- CdBeSi2As4 (space group I-4, tetragonal): r²SCANh optical permittivity ε_opt 10.00, wavenumber of the lowest optical phonon at the Γ point 81 cm^-1, highest Γ-point phonon frequency including LO–TO splitting 483 cm^-1
- GeOHCl (space group C2/m, monoclinic): an optimally tuned hybrid (PBE-based, with a spin-orbit correction) calculated band gap indirectness (E_dir − Eg) from the optimally tuned hybrid 0.02 eV